Al3As2Sb (I-4m2) | rSCAN (remark: doubtful: it includes the strain energy of another functional's geometry) | formation enthalpy: -0.48 eV atom⁻¹
CoWP (Pnma) | DFT-PBE | formation enthalpy: -0.44 eV atom⁻¹
orthorhombic Lu3Pt3In2Sn (Amm2) | DFT (r2SCAN) | formation enthalpy: -1.12 eV atom⁻¹
LiGaTe2 (R3m) | SevenNet-l3i5 (machine-learned potential) | formation enthalpy: -0.55 eV atom⁻¹
theta-alumina | DFT (r2SCAN) (remark: doubtful: it includes the strain energy of another functional's geometry) | formation enthalpy: -3.25 eV atom⁻¹ [measured: Al2O3 (α, R-3c): formation enthalpy -1675.7 kJ/mol]
hexagonal ordered AlAs0.75P0.25 (P63mc) | PET-OMat-S (machine-learned potential) | formation enthalpy: -0.51 eV atom⁻¹
vacancy-ordered double perovskite cesium hexachloroplumbate(IV) | DFT-PBE | formation enthalpy: -1.38 eV atom⁻¹
rhombohedral ordered Ga0.5Al1.5O3 (R-3) | MACE-MPA-0 (machine-learned potential) | formation enthalpy: -2.87 eV atom⁻¹